DFT results

At the r²SCAN, against HSE06's band edges level, a selenium-on-zirconium substitution in Er4Zr3O12 (space group P-1) (remark: 4f levels left out) shows a defect's donor level, below the conduction-band bottom of 4.42 eV, a defect's acceptor level, above the valence-band top of 3.55 eV and a defect's deepest level, from the nearer band edge of 2.30 eV. According to r²SCAN, against HSE06's band edges, interstitial phosphorus in enargite-type Cu3PSe4 has a defect's donor level, below the conduction-band bottom of 1.02 eV, a defect's acceptor level, above the valence-band top of 0.89 eV and a defect's deepest level, from the nearer band edge of 0.17 eV. At the r²SCAN, against HSE06's band edges level, a manganese-on-zinc substitution in SrZn2O3 (space group Pmn21) shows a defect's donor level, below the conduction-band bottom of 1.38 eV and a defect's deepest level, from the nearer band edge of 1.39 eV. According to r²SCAN, against HSE06's band edges, a hydrogen interstitial defect in MgB9N (space group R-3m) has a defect's donor level, below the conduction-band bottom of 0.67 eV, a defect's deepest level, from the nearer band edge of 0.67 eV, a defect's acceptor level, above the valence-band top of 1.70 eV and a formation energy of interstitial H⁺ at the valence-band top of 0.96 eV. At the r²SCAN, against HSE06's band edges level, a manganese-on-indium substitution in CuAu-type In0.5Ga0.5P shows a defect's donor level, below the conduction-band bottom of 1.68 eV, a defect's acceptor level, above the valence-band top of 0.55 eV and a defect's deepest level, from the nearer band edge of 0.55 eV. According to r²SCAN, against HSE06's band edges, a chlorine interstitial defect in Ga4GeSb2Se (space group I-42m) has a defect's donor level, below the conduction-band bottom of 0.17 eV, a defect's acceptor level, above the valence-band top of 0.49 eV and a defect's deepest level, from the nearer band edge of 0.17 eV. At the r²SCAN, against HSE06's band edges level, a zinc interstitial defect in X2-Y2SiO5 (space group C2/c) shows a defect's donor level, below the conduction-band bottom of 2.31 eV, a defect's acceptor level, above the valence-band top of 5.60 eV and a defect's deepest level, from the nearer band edge of 2.31 eV. According to r²SCAN, against HSE06's band edges, an antimony-on-tin substitution in Be2SnSiAs4 (space group I-4) has a defect's donor level, below the conduction-band bottom of 0.17 eV and a defect's deepest level, from the nearer band edge of 0.17 eV.